Simulation summary

Calculations on a neutral Be vacancy (site 3 of 3) in Cd3Be3S5Se in P3m1 (36-atom cell) with WC (remark: doubtful: the moment doesn't fit the electron count, so bands are partly filled on this k-mesh) yield a total spin magnetic moment of the cell of 1.699 μ_B and a maximum local spin moment of 0.255 μ_B.
With r2SCAN+rVV10, we obtain for a Li dopant on a Ge site (LiGe) in GeBi2Se4 in R3m, No. 160 (1 in 4) a total spin magnetic moment of the cell of 0.999 μ_B and a maximum local spin moment of 0.194 μ_B.